Experiment gives Cu2GeTe3 (phase not stated) a formation enthalpy of -92 kJ/mol (298 K, EMF). With r2SCAN, we obtain for Cu₂GeTe₃ [#44] a formation energy per atom of -0.12 eV atom⁻¹.